monoclinic hafnium oxide, native O interstitial (O_i), charge +1, spin 1/2, about C1 symmetry, nucleus: O with 3 Hf at 2.07 to 2.13 Å and 1 O at 2.20 Å, 2.2 Å from the atom with the most spin | HSE06 | p-orbital spin population in the atom's PAW sphere 0.175 electrons